First-principles data

r2SCAN+rVV10 predicts that the etch step (*O)2Si(CH3)2 + HF(g) → (*O)2SiF(CH3) + CH4(g) (HF replacing CH3) on a-SiO$_{2}$ with a surface Si-CH$_{3}$ concentration of 4.1 × 10¹⁴ cm⁻² (at the Si atom initially bonded to two O (1.64, 1.65 Å) and two C (1.84, 1.85 Å), 1.84 Å bond cleaved, 1.45 nm² surface cell) (remark: may include the release of crowding strain; one patch of a glass that a learned potential made; one site of one small amorphous model) has an equilibrium length of the product's new Si-F bond of 1.60 Å.
r2SCAN+rVV10 gives the etch step (*N)3Si(NH2) + HF(g) → (*N)2SiF(NH2) + *NH (HF breaking the Si-N back bond, with a neighbouring group of the surface as the proton's relay) on amorphous Si3N4 with 4.3 NH2 and 4.3 NH per nm² (at the Si that starts bonded to N at 1.72, N at 1.75, N at 1.77 and N at 1.77 Å, whose 1.77 Å bond breaks, 1.16 nm² cell) (remark: its edge-sharing tetrahedra may be unusually reactive; one patch of a glass that a learned potential made; one site of one small amorphous model; the surface is metastable, as it has a lower form) an equilibrium length of the product's new Si-F bond of 1.60 Å, a length of the new N-H bond in the product (shorter of two) of 1.01 Å and a length of the new N-H bond in the product (longer of two) of 1.02 Å.